Simulation summary

Task: estimate the r2SCAN+U result for triclinic Fe₇(PO₄)₆(001) in P1̄, triclinic (O-terminated, with FeO beneath).
Answer: outer atoms move out from slab middle (O) 0.04 Å

Q: What does r2SCAN give for orthorhombic LaCrS₃(101) in Pnma, orthorhombic (S-terminated, with La beneath)?
A: The outer atoms move out from slab middle (S) is 0.02 Å.